Calculated properties

With r²SCAN, we obtain for K2AuSbCl6 (Fm-3m) a hole mass (harmonic mean over directions) of 0.287 m_e.
Calculations on Pb2ZrTiO6 (R3m) with PBE yield a volume of 13.8 Å³ per atom.